4H-silicon carbide, Be-for-C substitution, 4H polytype, quasi-cubic (k) C site, charge -2, no free-carrier scattering, averaged over directions by HSE06 (partly with r2SCAN force constants) + T-matrix and Boltzmann transport (remark: the same calculation in r2SCAN missed its lab check on dopants that give free carriers; the defect's scattering is probably a little low; the change in the bonds probably reaches beyond the atoms calculated) → concentration of defects at which the phonon thermal conductivity at 300 K falls by 10% 1.1e+19 cm⁻³, concentration of defects at which the phonon thermal conductivity at 300 K falls by 50% 2e+20 cm⁻³